crystal; case; functional; remark; unrelaxed removal energy of neutral F (all atoms fixed) [eV]
rearranged form of amorphous HfO2 with F; recoil ejection of F from the surface, kick along the outward normal to the F atom, which has 1 F-Hf bond to the surface and is outermost, 1.19 nm² cell at 0 K; r²SCAN; "not checked against measurements; a learned potential made the glass"; 7.32